[r2SCAN] amorphous oxide with a metal composition of In:Ga:Zn = 1:1:4, H atom (neighbours Ga at 1.71 Å (which has 3 O), Zn at 1.74 Å (3 O); nearest O at 2.79 and 2.91 Å) at an O vacancy holding one H (charge +1; as H on metal; the missing O was bonded to 1 Ga and 2 Zn; nearest metals Zn at 1.9 Å, Ga at 1.9 Å, Zn at 2.3 Å, Zn at 3.5 Å and In at 3.6 Å) (remark: such values missed their lab check, which had only other elements; a learned potential made the glass): C_Q (e²qQ/h) of ²H = 0.049 MHz, electric-field-gradient (EFG) asymmetry η = 0.72
[PBEsol ΔSCF on HSE06 geometries] nitrided Ge(001)/GeO2 stack, Ge atom (bonded to 3 O at 1.74 to 1.76 Å and 1 N at 1.84 Å; 1.6 Å into the amorphous GeO2 from the interface) in a stack (remark: atoms' shifts narrowly missed their lab check; one small model of the interface; includes this model's interface dipole): EB − ⟨EB⟩ for Ge 2p (average taken inside the Ge layer) = 1.62 eV, initial-state contribution to the Ge 2p core-level shift relative to the mean line inside the Ge = 0.15 eV, final-state contribution to the Ge 2p core-level shift relative to the mean line inside the germanium = 1.47 eV
[harmonic transition-state theory on optB88-vdW//rev-vdW-DF2] the reaction (Cp)* → cyclo[CCHCHCHCH]* + H* on Co(0001) (remark: the same calculation in rev-vdW-DF2 missed its lab check on barriers): log10 of the forward rate coefficient in s⁻¹ at 200 °C = 2.5, log10 of the forward rate coefficient in s⁻¹ at 300 °C = 4.5, log10 of the forward rate coefficient in s⁻¹ at 400 °C = 5.8, log10 of the reverse reaction rate per site in s⁻¹ at unit coverages and 300 °C = 9.2
[HSE06 on r²SCAN geometries] amorphous In-Ga oxide (In:Ga = 1:5), Ga atom (with a share of the trapped electrons; neighbours O at 1.87, 1.95 and 2.02 Å; nearest metal Ga at 2.56 Å; 1.48 Å from the defect) at an O vacancy (charge 0; the missing O was bonded to 3 Ga; nearest metals Ga at 1.5 Å, Ga at 1.6 Å, Ga at 2.3 Å, In at 3.1 Å and Ga at 3.4 Å) (remark: such values missed their lab check; a learned potential made the glass; the sign means little, as η is near 1): C_Q(⁷¹Ga) = 22.7 MHz, electric-field-gradient (EFG) asymmetry η = 0.89